{"compound": "LaPt2Ge(110)", "space_group": "#62", "system": "slab thickness = 7.7 Å", "method": "r2SCAN+SOC", "average DOS within approximately ±0.2 eV of the Fermi level [states/eV per atom]": 0.445}
{"compound": "NaBC", "space_group": "P63/mmc", "system": "(11-20) surface, 8.4 Å film", "method": "optB88-vdW", "E_vac − E_VBM [eV]": 2.9}
{"compound": "HfV6Ga6", "space_group": "Immm", "system": "neutral Ga vacancy (7-fold site), 26-atom cell, from the pure elements", "method": "DFT (PBEsol)", "remark": "doubtful: it relaxed to a cell whose proportions differ from the given one's by over 8%", "ΔEf [eV]": 2.6}
{"compound": "FePtNi", "space_group": "P4mm", "system": "neutral Pt-on-Fe antisite (14-fold site), 24-atom cell", "method": "DFT (PBEsol)", "average DOS within approximately ±0.4 eV of the Fermi level [states/eV per atom]": 1.275, "spin polarisation near the Fermi level [%]": -32.85, "total magnetic moment per cell [Bohr magnetons]": 26.72, "largest atomic spin magnetic moment [Bohr magnetons]": 2.771}
{"compound": "CoCu2Al3", "space_group": "P3m1", "system": "(11-20) surface, 6.8 Å film", "method": "DFT (r2SCAN)", "average DOS within approximately ±0.2 eV of the Fermi level [states/eV per atom]": 0.424, "largest atomic spin magnetic moment [Bohr magnetons]": 1.656}
{"compound": "Ga3NAs2", "space_group": "Pmm2", "system": "neutral As vacancy (site 1 of 3), 24-atom cell", "method": "DFT (LDA)", "remark": "doubtful", "total magnetic moment per cell [Bohr magnetons]": 0.001, "largest atomic spin magnetic moment [Bohr magnetons]": 0.000}
{"compound": "NiSnSb", "space_group": "#166", "method": "DFT (PBEsol)", "formation energy from the elements [eV per atom]": -0.1}
{"compound": "BaBi2O6", "space_group": "#162", "method": "MACE-MPA-0 (machine-learned potential)", "incompressibility [GPa]": 61}
{"compound": "Ru3Co2(10-10)", "space_group": "#164", "system": "slab thickness = 4.6 Å", "method": "DFT (r2SCAN)", "average DOS within approximately ±0.2 eV of the Fermi level [states/eV per atom]": 1.152, "spin polarisation near the Fermi level [%]": -12.96, "largest atomic spin magnetic moment [Bohr magnetons]": 2.141}
{"compound": "Li2MnBr4", "space_group": "#65", "system": "Pt-on-Li substitution (PtLi), 1 out of 8", "method": "DFT (PBEsol)", "substitution energy [eV]": 5.0}
{"compound": "BaLaAuTe3", "space_group": "Cmcm", "system": "neutral Au-on-La antisite, 36-atom cell", "method": "DFT (r2SCAN)", "mean radial shift ⟨Δr⟩ of the defect's first neighbours (negative if inward) [Å]": -0.170, "greatest distance moved by any host atom [Å]": 0.475}
{"compound": "YAgAl", "space_group": "P-62m", "system": "(10-10) surface, 18.6 Å film", "method": "WC", "work function [eV]": 2.7}
{"compound": "RuNbO4", "space_group": "P-421m", "system": "Se substituting for O (next to 1 Nb and 2 Ru), 1 in 16", "method": "DFT (r2SCAN)", "substitution energy [eV]": 4.2}
{"compound": "Mg2AgGaS4", "space_group": "I-42m", "system": "(100) surface, 5.7 Å film", "method": "DFT (PBEsol)", "E_vac − E_VBM [eV]": 6.1}
{"compound": "TaNbSn3S7Se3", "space_group": "#8", "method": "r2SCAN+D3(BJ)", "formation energy from the elements [eV per atom]": -0.7}
{"compound": "HfNi2B2", "space_group": "#139", "system": "neutral B-on-Ni antisite (BNi), 25-site supercell", "method": "WC", "average DOS within approximately ±0.4 eV of the Fermi level [states/eV per atom]": 0.518}
{"compound": "L12 VCo3", "system": "Nb-on-Co substitution (Nb_Co), 1 out of 24", "method": "DFT (LDA)", "remark": "doubtful: it includes the strain energy of another functional's geometry", "substitution energy [eV]": 1.4}
{"compound": "Mg2Zn4GeO8", "space_group": "#139", "method": "DFT (PBEsol)", "static k value": 14}
{"compound": "Ca3WN3(0001)", "space_group": "#176", "system": "slab thickness = 12.5 Å", "method": "DFT (r2SCAN)", "remark": "doubtful", "work function [eV]": 2.8}
{"compound": "Zr2PtGe2", "space_group": "#127", "system": "neutral Zr vacancy defect (VZr), 30-site supercell", "method": "revTPSS", "remark": "doubtful: the average over energy may be far from the value at the Fermi level itself, and can even change the other way", "average DOS within approximately ±0.4 eV of the Fermi level [states/eV per atom]": 0.475}
{"compound": "NbW2S5Te", "system": "neutral W vacancy defect (VW) (next to 4 S and 2 Te) in a sheet, 27-atom supercell, elemental reference states", "method": "r2SCAN+SOC", "remark": "doubtful: it includes the strain energy of another functional's geometry", "ΔEf [eV]": 4.4}
{"compound": "SrAg2Al3", "space_group": "P6/mmm", "system": "neutral Al vacancy, 36-atom cell", "method": "DFT (PBEsol)", "average DOS within approximately ±0.4 eV of the Fermi level [states/eV per atom]": 0.335}
{"compound": "Ca3RhIn3Ge2(10-10)", "space_group": "#189", "system": "slab thickness = 6.3 Å", "method": "r2SCAN+D3(BJ)", "work function [eV]": 3.5}
{"compound": "ZrTi3V2C6(110)", "space_group": "#12", "system": "slab thickness = 8.7 Å", "method": "r2SCAN+D3(BJ)-ATM+SOC", "remark": "doubtful: it includes the strain energy of another functional's geometry", "surface energy per unit area [J/m^2]": 2.8}
{"compound": "Al8PAs7", "space_group": "#146", "system": "Si-on-P substitution (SiP), 1 out of 4", "method": "DFT (LDA)", "remark": "doubtful", "total magnetic moment per cell [Bohr magnetons]": 0.000, "largest atomic spin magnetic moment [Bohr magnetons]": 0.000}
{"compound": "beta1-Ni3Si", "system": "Sb-on-Si substitution (SbSi), 1 out of 8", "method": "PET-OMAD-S (machine-learned potential)", "substitution energy [eV]": 1.8}
{"compound": "Mg2SiO4", "space_group": "#164", "system": "Sc-on-Mg substitution (ScMg) (site 1 of 2), 1 out of 8", "method": "DFT (r2SCAN)", "theoretical widest gap in the density of states around EF [eV]": 5.061, "theoretical energy gap between occupied and unoccupied states [eV]": 0.000, "observed": "undoped Mg2SiO4 (forsterite, Pnma): band gap 8.7 eV (300 K, normal-incidence specular reflectance)"}
{"compound": "RbKSe5", "space_group": "#8", "system": "neutral Se vacancy defect (VSe) (5-fold site), 28-atom supercell, elemental reference states", "method": "PET-OMAD-S+D3(BJ) (machine-learned potential)", "ΔEf [eV]": 0.8}
{"compound": "LaPtAuAl2(100)", "space_group": "#129", "system": "slab thickness = 8.7 Å", "method": "hybrid DFT (HSE06)", "average DOS within approximately ±0.2 eV of the Fermi level [states/eV per atom]": 0.498}
{"compound": "NaYSSe(11-20)", "space_group": "#160", "system": "slab thickness = 8.0 Å", "method": "DFT (PBEsol)", "theoretical energy gap [eV]": 2.2}
{"compound": "Pt12Ni3Cu", "space_group": "#123", "method": "DFT (r2SCAN)", "average DOS within approximately ±0.4 eV of the Fermi level [states/eV per atom]": 1.095, "spin polarisation near the Fermi level [%]": -33.58, "largest atomic spin magnetic moment [Bohr magnetons]": 0.969}
{"compound": "Ir3PtAl4", "space_group": "#123", "method": "DFT (PBEsol)", "average DOS within approximately ±0.2 eV of the Fermi level [states/eV per atom]": 0.193, "GH [GPa]": 100.5, "Hill Young's modulus EH [GPa]": 263.3, "C11 [GPa]": 413.5, "C12 [GPa]": 115.7, "C13 [GPa]": 193.0}